We ran DFT-PBEsol on the (110) surface plane of ZrTiS₂ (P4mm, No. 99) (t_film = 4.9 Å) and found that its average nearest-neighbor distance ⟨dNN⟩ is 2.469 Å, its extent of the slab's atomic coordinates along the surface normal is 3.096 Å and its min. internuclear distance is 2.409 Å.
We ran PBE+D3(BJ) on a sheet of ZrSeTe (P3m1, No. 156) (3-layer) and found that its average nearest-neighbor distance ⟨dNN⟩ is 2.751 Å, its vertical distance between the top and bottom atoms is 16.13 Å and its average interlayer spacing is 6.355 Å.
We ran DFT-PBE on the (010) surface of Ga3P2As (Imm2) (5.9 Å film) and found that its average nearest-neighbor distance ⟨dNN⟩ is 2.388 Å, its extent of the slab's atomic coordinates along the surface normal is 4.361 Å and its min. internuclear distance is 2.356 Å.
We ran DFT-r2SCAN on the (111) surface plane of Cu3Au-type TiPt₃ (t_film = 13.5 Å) and found that its average nearest-neighbor distance ⟨dNN⟩ is 2.659 Å, its extent of the slab's atomic coordinates along the surface normal is 11.35 Å and its min. internuclear distance is 2.578 Å.
When the (10-11) surface plane of BaCd₂P₂ (P-3m1, No. 164) (t_film = 6.9 Å) is calculated with DFT-r2SCAN, the average nearest-neighbor distance ⟨dNN⟩ is 2.725 Å, the extent of the slab's atomic coordinates along the surface normal is 4.280 Å and the min. internuclear distance is 2.580 Å.
When the (11-20) surface plane of NaCrSe₂ (R-3m, No. 166) (t_film = 3.7 Å) is calculated with DFT-PBEsol, the average nearest-neighbor distance ⟨dNN⟩ is 2.519 Å, the extent of the slab's atomic coordinates along the surface normal is 2.157 Å and the min. internuclear distance is 2.391 Å.
When the (110) surface plane of chalcopyrite copper gallium sulfide (I-42d, No. 122) (t_film = 5.6 Å) is calculated with DFT-r2SCAN, the average nearest-neighbor distance ⟨dNN⟩ is 2.228 Å, the extent of the slab's atomic coordinates along the surface normal is 4.319 Å and the min. internuclear distance is 2.178 Å.
When the (110) surface plane of BeCo₂Si (Fm-3m, No. 225) (t_film = 9.4 Å) is calculated with DFT-PBEsol, the average nearest-neighbor distance ⟨dNN⟩ is 2.266 Å, the extent of the slab's atomic coordinates along the surface normal is 7.676 Å and the min. internuclear distance is 2.229 Å.
When the (010) surface plane of Ca₂GaSb (Amm2, No. 38) (t_film = 6.9 Å) is calculated with DFT-PBEsol, the average nearest-neighbor distance ⟨dNN⟩ is 2.909 Å, the extent of the slab's atomic coordinates along the surface normal is 4.764 Å and the min. internuclear distance is 2.698 Å.
We ran DFT-PBE on the (001) surface plane of baddeleyite-type titanium dioxide (t_film = 7.5 Å) and found that its average nearest-neighbor distance ⟨dNN⟩ is 1.833 Å, its extent of the slab's atomic coordinates along the surface normal is 6.860 Å and its min. internuclear distance is 1.779 Å.
When the (010) surface of RuVO4 (Cmmm) (6.6 Å film) is calculated with DFT (LDA), the average nearest-neighbor distance ⟨dNN⟩ is 1.822 Å, the extent of the slab's atomic coordinates along the surface normal is 6.437 Å and the min. internuclear distance is 1.701 Å.
When the (100) surface plane of Ru₄Cu₃Al₃ (C2/m, No. 12) (t_film = 7.3 Å) is calculated with DFT-r2SCAN, the average nearest-neighbor distance ⟨dNN⟩ is 2.503 Å, the extent of the slab's atomic coordinates along the surface normal is 5.816 Å and the min. internuclear distance is 2.472 Å.